γ-VH2
functional: DFT (PBE)
density of states N(E) averaged over approximately EF ± 0.2 eV: 0.484 states/eV per atom
Fermi velocity averaged over the Fermi surface: 3.368 10⁵ m/s
G_VRH: 92.70 GPa
E_VRH: 236.5 GPa
elastic stiffness coefficient c11: 292.4 GPa
elastic stiffness coefficient c12: 117.2 GPa